* Li3Ba2SrP3 (R32): hybrid DFT (HSE06) (remark: doubtful: it includes the strain energy of another functional's geometry) ΔH_mix relative to LiSrP (P-6m2) and LiBaP (P-6m2) 6.215 meV atom⁻¹
* SrMg₂O₃ (P-3m1): DFT-PBEsol (remark: without LO-TO splitting) highest phonon wavenumber at q = 0 (without LO–TO splitting) 581 cm^-1
* InCuTi₄N₂ (P-6m2): PET-OMat-S (machine-learned potential) Hill-averaged shear modulus GH 75.38 GPa, modulus of elasticity (Hill average) 191.4 GPa, elastic stiffness coefficient c11 255.8 GPa, elastic stiffness coefficient c12 75.85 GPa, elastic stiffness coefficient c13 90.04 GPa, elastic stiffness coefficient c33 223.9 GPa
* IrAgCs₂Cl₆ (P-3m1): MS-PBEl average volume per atom 33.5 A^3/atom
* HfTiSi₂ (Pmc2₁): DFT (r2SCAN) mass density 7.366 g/cm³, average distance from each atom to its closest neighbor 2.525 Å, unit-cell parameter a 3.704 Å, lattice parameter b 5.122 Å, unit-cell parameter c 6.715 Å, average of the 7 shortest interatomic distances from the Hf site 2.695 Å
* TiIr (P4/mmm): DFT (r2SCAN) DOS within ~0.2 eV of EF 0.881 states/eV per atom, Fermi velocity averaged over the Fermi surface 4.498 10⁵ m/s, structural energy difference relative to the Cmmm form 25.20 meV atom⁻¹
* Ga₃Au₂Y (P6/mmm), fixed YRh₂Ga₃ cell: MS2 DOS within ~0.2 eV of EF 0.265 states/eV per atom
* Pt₃TeSSe₄ (P3m1), biaxial ε∥ = +2%, (0001) plane: rVV10 average volume per atom 22.2 A^3/atom
* ZnHgCd₂Se₃S (Pmm2), biaxial ε∥ = -2.4%, (001) plane: DFT-PBEsol strain energy 4.937 meV atom⁻¹, half-trace of the in-plane stress tensor (compression negative) -1.304 GPa
* PtK₂P₂ (Cmcm): DFT (r2SCAN) formation energy per atom -0.66 eV/atom
* InCaGeH (P3m1): optB88-vdW lowest zone-centre optic mode frequency (negative when imaginary) 119.3 cm^-1
* CaCu2As2 (P-3m1), on the lattice of CaMn2As2: DFT (r2SCAN) DOS within ~0.2 eV of EF 0.801 states/eV per atom